Pd3P2S8 in P-3m1, trigonal, -1.5% equibiaxial strain in (0001)
functional: r²SCAN
calculated band gap: 1.61 eV
lab value: unstrained Pd3P2S8 (trigonal, P-3m1): optical gap 2.2 eV (approximate)

TaNbWSi6 in P2, monoclinic
functional: PET-OMat-S (machine-learned potential)
bulk modulus: 191 GPa

ordered Cd0.8Hg0.2Te in Imm2, orthorhombic
functional: PBEsol
hole mass (harmonic mean over directions): 0.081 m_e
shear modulus (Hill average): 14.14 GPa
Young's modulus (Hill average): 38.10 GPa

ZrSiO4 in P-4m2, tetragonal
functional: PBE
energy of formation: -2.53 eV per atom
lab value: ZrSiO4 (phase not stated): formation enthalpy -2036 kJ/mol, or -3.517 eV/atom (298 K)

InCl, sheet
functional: revPBE
electron affinity: 2.31 eV

TiVC2 in R-3m, rhombohedral
functional: r2SCAN+rVV10
density of states within about 0.2 eV of the Fermi level: 0.392 states/eV per atom

Sc2Ru3Co3C2 in P-4m2, tetragonal
functional: r²SCAN
density of states within about 0.2 eV of the Fermi level: 0.500 states/eV per atom

MgZn2O3 in P-3m1, trigonal
functional: PBEsol
energy relative to the Cm structure: 25.49 meV/atom

Sc5GaN6 in C2/m, monoclinic
functional: PBEsol
remark: doubtful: the gap is so narrow that the bands may be inverted
hole mass (harmonic mean over directions): 0.452 m_e

ZrVH4 in C2/m, on the lattice of ZrTiH4
functional: PBE
density of states at the Fermi level: 0.451 states/eV per atom
largest spin moment on one atom: 1.087 μB

MgAl2O4 spinel in Fd-3m, cubic
functional: HSE06@PBE
calculated band gap: 7.06 eV

SrCaPbFeO6 in F-43m
functional: PBE
energy of formation: -1.71 eV per atom

In2Al2As3Sb in Pm, monoclinic
functional: PET-MAD-S 1.6 (machine-learned potential)
shear modulus (Hill average): 28.62 GPa
Young's modulus (Hill average): 73.49 GPa
Poisson's ratio (Hill average): 0.284
Vickers hardness (empirical estimate): 4.321 GPa
longitudinal speed of sound in a polycrystal: 4.437 km/s
transverse speed of sound in a polycrystal: 2.437 km/s

Ti4CN3 in Pm-3m, cubic, under 10 GPa pressure
functional: PET-MAD-S 1.6 (machine-learned potential)
volume: 9.4 Å³ per atom

MnVP2 in P-3m1, trigonal
functional: AM05
calculated band gap: 0.00 eV

HfZrGe2O8 in I-4, tetragonal, -2% equibiaxial strain in (001)
functional: r²SCAN
mean electron mass: 1.07 electron masses